Calculated properties

* magnesium interstitial in amorphous Al2O3, Fermi level at the middle of the band gap: r2SCAN meta-GGA (remark: not checked against measurements; a learned potential made the glass) thermodynamically stable charge state 2 e
* ruthenium interstitial in amorphous Si2N2O, Fermi level at the middle of the band gap: r2SCAN meta-GGA (remark: not checked against measurements; a learned potential made the glass; no lower charge was tried; the guest binds to a flaw of the glass in some cells) thermodynamically stable charge state -1 e
* borosilicate glass with four B for every 15 Si, containing one interstitial Na atom, Fermi level at the middle of the band gap: r2SCAN+rVV10 on r2SCAN geometries (remark: not checked against measurements; the glass is a bond-switching model) thermodynamically stable charge state 1 e
* extra cobalt atom in organosilicate glass (SiCOH) in which every Si bears one methyl group, Fermi level at the middle of the band gap: DD-PBE0 on r2SCAN geometries (remark: not checked against measurements; the glass is a bond-switching model; a higher charge may be more stable) thermodynamically stable charge state 1 e
* tin interstitial in amorphous AlN, Fermi level at the middle of the band gap: r2SCAN+rVV10 on r2SCAN geometries (remark: not checked against measurements; a learned potential made the glass) thermodynamically stable charge state 1 e
* an extra K atom in amorphous In2O3, Fermi level at mid-gap: r2SCAN meta-GGA (remark: not checked against measurements; a learned potential made the glass) thermodynamically stable charge state 1 e
* an extra Al atom in amorphous Al2O3, Fermi level at mid-gap: r2SCAN+rVV10 on r2SCAN geometries (remark: not checked against measurements; a learned potential made the glass) thermodynamically stable charge state 3 e
* sodium interstitial in amorphous Si4O5N2, Fermi level at the middle of the band gap: DD-PBE0 on r2SCAN geometries (remark: not checked against measurements; a learned potential made the glass) thermodynamically stable charge state 1 e
* copper interstitial in amorphous MgSiO3, Fermi level at the middle of the band gap: HSE06 on r2SCAN geometries (remark: not checked against measurements; a learned potential made the glass) thermodynamically stable charge state 1 e
* gallium interstitial in amorphous SiO2, Fermi level at the middle of the band gap: r2SCAN meta-GGA (remark: not checked against measurements; a learned potential made the glass) thermodynamically stable charge state 1 e
* aluminium nitride (space group P6_3mc), H_i at a perfect screw dislocation on the basal plane, Burgers vector 1/3⟨11-20⟩, line along ⟨11-20⟩, core structure: shuffle set, in the middle of a six-membered ring, one defect per 12.4 Å of line: HSE06 on r2SCAN geometries (remark: not checked against measurements) thermodynamically stable defect charge state at the core, midgap Fermi level 1 e, most stable charge state in the bulk with the Fermi level at mid-gap 1 e, charge transition level ε(+1/-1) at the dislocation core, relative to the bulk VBM 3.69 eV, ε(+1/-1) − E_VBM in the bulk 3.24 eV
* an extra Al atom in hydrogenated amorphous silicon carbide (SiC:H) with 42% H, Fermi level at mid-gap: r2SCAN+rVV10 on r2SCAN geometries (remark: not checked against measurements; the glass is a bond-switching model; no lower charge was tried) thermodynamically stable charge state 0.00 e
* additional Cu atom in F-doped silica glass (SiOF) with 7% F, Fermi level at the middle of the band gap: HSE06 on r2SCAN geometries (remark: not checked against measurements; the glass is a bond-switching model) thermodynamically stable charge state 1 e
* additional Mo atom in F-doped silica glass (SiOF) with 7% F, Fermi level at the middle of the band gap: HSE06 on r2SCAN geometries (remark: not checked against measurements; the glass is a bond-switching model) thermodynamically stable charge state 1 e
* elemental silicon (space group Fd-3m), La on an interstitial site at the Shockley partial with a 90° angle between Burgers vector and dislocation line, Burgers vector 1/6⟨112⟩, line along ⟨110⟩, glide plane (111), core structure: glide set, with the double-period reconstruction, one defect per 15.4 Å of line: HSE06 on r2SCAN geometries (remark: not checked against measurements) thermodynamically stable defect charge state at the core, midgap Fermi level 1 e, most stable charge state in the bulk with the Fermi level at mid-gap 1 e, charge transition level ε(+3/+2) at the dislocation core, relative to the bulk VBM 0.25 eV, charge transition level ε(+2/+1) at the dislocation core, relative to the bulk VBM 0.45 eV, ε(+3/+1) − E_VBM in the bulk 0.13 eV, ε(+1/0) − E_VBM in the bulk 0.67 eV
* ruthenium interstitial in amorphous Zn2SiO4, Fermi level at the middle of the band gap: HSE06 on r2SCAN geometries (remark: not checked against measurements; a learned potential made the glass) thermodynamically stable charge state 3 e
* an extra Ir atom in amorphous HfSiO4, Fermi level at mid-gap: DD-PBE0 on r2SCAN geometries (remark: not checked against measurements; a learned potential made the glass) thermodynamically stable charge state 1 e
* ruthenium interstitial in amorphous Al2SiO5, Fermi level at the middle of the band gap: DD-PBE0 on r2SCAN geometries (remark: not checked against measurements; a learned potential made the glass; a higher charge may be more stable) thermodynamically stable charge state 1 e
* thallium interstitial in amorphous InGaZnO4, Fermi level at the middle of the band gap: r2SCAN meta-GGA (remark: not checked against measurements; a learned potential made the glass; the cell was lower at charge +2, which isn't counted; charge or spin leaves the guest in some cells) thermodynamically stable charge state 1 e
* one excess Zn atom in hydrogenated a-SiN at 20 at.% H, Fermi level at the middle of the band gap: r2SCAN+rVV10 on r2SCAN geometries (remark: not checked against measurements; the glass is a bond-switching model; no lower charge was tried; the guest binds to a flaw of the glass in some cells) thermodynamically stable charge state 0.00 e
* ruthenium interstitial in amorphous MgSiO3, Fermi level at the middle of the band gap: PBEsol on r2SCAN geometries (remark: not checked against measurements; a learned potential made the glass) thermodynamically stable charge state 2 e
* an extra Zn atom in amorphous Ta2O5, Fermi level at mid-gap: DD-PBE0 on r2SCAN geometries (remark: not checked against measurements; a learned potential made the glass) thermodynamically stable charge state 2 e
* potassium interstitial in amorphous TiSi2O6, Fermi level at the middle of the band gap: HSE06 on r2SCAN geometries (remark: not checked against measurements; a learned potential made the glass) thermodynamically stable charge state 1 e
* GaN (space group P63mc), Si on Ga's site at the threading edge (a-type) dislocation, Burgers vector 1/3⟨11-20⟩, line along [0001], glide plane (1-100), core structure: 5/7 ring, one defect per 10.4 Å of line: HSE06 on r2SCAN geometries (remark: not checked against measurements) lowest-formation-energy charge state in the dislocation core, EF − EV = 51% of Eg 1 e, ground-state charge of the defect in bulk material away from the dislocation, Fermi level 51% of the gap above the valence band edge 1 e, charge transition level ε(+1/0) at the dislocation core, relative to the bulk VBM 1.83 eV, charge transition level ε(0/-1) at the dislocation core, relative to the bulk VBM 2.38 eV
* germanium interstitial in amorphous InGaZnO4, Fermi level at the middle of the band gap: r2SCAN meta-GGA (remark: not checked against measurements; a learned potential made the glass; the cell was lower at charge +3, which isn't counted) thermodynamically stable charge state 4 e
* an extra Zn atom in amorphous sp²-bonded BN, Fermi level at mid-gap: r2SCAN meta-GGA (remark: not checked against measurements; the glass is a bond-switching model; no lower charge was tried) thermodynamically stable charge state 0.00 e
* additional Na atom in BPSG containing three B and two P atoms for every 14 Si atoms, Fermi level at the middle of the band gap: r2SCAN+rVV10 on r2SCAN geometries (remark: not checked against measurements; the glass is a bond-switching model) thermodynamically stable charge state 1 e
* an extra Al atom in hydrogenated amorphous silicon carbonitride (SiCN:H) with 39% H, Fermi level at mid-gap: r2SCAN+rVV10 on r2SCAN geometries (remark: not checked against measurements; the glass is a bond-switching model) thermodynamically stable charge state 1 e
* zinc interstitial in amorphous LaAlO3, Fermi level at the middle of the band gap: r2SCAN+rVV10 on r2SCAN geometries (remark: not checked against measurements; a learned potential made the glass) thermodynamically stable charge state 2 e
* extra strontium atom in organosilicate glass (SiCOH) in which every Si bears one methyl group, Fermi level at the middle of the band gap: DD-PBE0 on r2SCAN geometries (remark: not checked against measurements; the glass is a bond-switching model) thermodynamically stable charge state 2 e
* copper interstitial in amorphous Si3N4, Fermi level at the middle of the band gap: r2SCAN+rVV10 on r2SCAN geometries (remark: not checked against measurements; a learned potential made the glass; the guest binds to a flaw of the glass in some cells) thermodynamically stable charge state 1 e
* barium interstitial in amorphous Al2O3, Fermi level at the middle of the band gap: DD-PBE0 on r2SCAN geometries (remark: not checked against measurements; a learned potential made the glass) thermodynamically stable charge state 2 e